Simulation summary

At the r2SCAN+rVV10 level, ScBr3 (R-3) shows a volume per atom of 30 Å^3/atom.